the reaction Al(N(CH3)2)F2* → AlF2* + N(CH3)2* on Al/Ir-terminated IrAl(110) by RPBE//rev-vdW-DF2 (remark: this method puts whole depositions too far uphill) => reaction energy with each species adsorbed separately 0.44 eV
TaN (space group P-6m2), Si impurity, rich limits set by the pure elements or spontaneous vacancies, ignoring other compounds by r2SCAN (remark: this method missed its lab check; this route is in doubt) => activation energy for Ta-vacancy-mediated diffusion at equilibrium under Ta-rich conditions, referenced to the most stable site 6.98 eV, equilibrium activation energy for diffusion by the Ta vacancy mechanism, relative to its most stable site (N-rich limit) 3.57 eV
AlMe3 adsorbed on amorphous HfO2 with 6.7 F per nm², coverage 0.84 per nm², intact by rev-vdW-DF2//r2SCAN+rVV10 (remark: not checked against measurements; one small patch, and a learned potential made the glass; counts from the monomer, though the vapour can be largely dimers; the surface is metastable, as it has a lower form) => adsorption energy (negative if bound) -1.38 eV
polar o-ZrO2 with 6.25% of the cations replaced by Sr, placed by filling adjacent cation planes normal to its b axis in turn, and 3.12% of the O sites vacant for compensation, stress-free, Zr30Sr2O62 cell, single domain, axis 1 the long one and 3 along the polarization as counted from fluorite by r2SCAN+rVV10 (remark: not checked against measurements) => stiffness tensor element c44 82 GPa, stiffness tensor element c55 70 GPa, stiffness tensor element c66 100 GPa
Si(100)-(2×1), with one H on each dimer atom, reaction [C4H10O3P]* + Ru(tmm)(CO)3 → [C4H10O3P]Ru(tmm)(CO)2* + CO (Ru(tmm)(CO)3 = tricarbonyl(trimethylenemethane)ruthenium) at a full inhibitor layer of butylphosphonic acid (bound by BuPO3H2 + H* → PC4H10O3* + H2; 5.1 per nm²), less one molecule per cell,, 1.18 nm² cell, gas at 10 Pa by transition-state theory on HSE06-D3(BJ)//r2SCAN+rVV10 (remark: not checked against measurements; from a constrained structure, not a true saddle; with estimated vibrations) => log10 of the net rate per site in s⁻¹ at 150 °C, for this reaction in the absence of competing ones -22.2, log10 of the net rate per site in s⁻¹ at 250 °C, for this reaction in the absence of competing ones -17.8, log10 of the net rate per site in s⁻¹ at 350 °C, for this reaction in the absence of competing ones -14.8
a-Si3N4 with an areal density of 4.3 per nm² for NH2 and 4.3 per nm² for NH, reaction N-H* + Ru(tmm)(CO)3 → N-Ru(CO)3(tmm·H)* (Ru(tmm)(CO)3 = tricarbonyl(trimethylenemethane)ruthenium) at a full inhibitor layer of acetylacetone (enol) (bound by Hacac + NH2* → C5H7O2* + NH3; 3.4 per nm²), 1.16 nm² cell, gas at 10 Pa by transition-state theory on ωB97M-V//r2SCAN+rVV10 (remark: not checked against measurements; from a constrained structure, not a true saddle; its edge-sharing tetrahedra may be unusually reactive; one patch of a glass that a learned potential made; the slab has a lower form; with estimated vibrations) => log10 of the rate constant from the adsorbed state in s⁻¹ at 250 °C -24.8
transformation of HF plus Si(OH)2(OSiH3)(CH2CH2CF3) into SiH3(OH) plus SiF(OH)2(CH2CH2CF3) under aqueous conditions, undissociated molecules at 1 mol/L in pure water, no explicit solvent by ωB97M-V/SMD//B3LYP-D4 (remark: checked against only a few measurements; the continuum hydrates HF too weakly) => reaction Gibbs energy ΔrG at 25 °C -30.4 kJ/mol, electronic energy of reaction -25.6 kJ/mol
amorphous In-Ga-Zn oxide (In:Ga:Zn = 1:2:1), O atom (bonded to 2 In and 1 Ga; 3.06 Å from the defect) at interstitial H (charge -1; as a hydroxyl; nearest metals Ga at 2.4 Å, In at 2.5 Å, Ga at 3.0 Å, In at 3.3 Å and Ga at 3.3 Å) by r2SCAN (remark: such values missed their lab check; a learned potential made the glass; metals trap two of the electrons, and in HSE06 such forms are almost never as stable as charge +1; includes a lasting rearrangement of the glass) => NQCC C_Q for ¹⁷O 4.81 MHz, quadrupolar asymmetry 0.63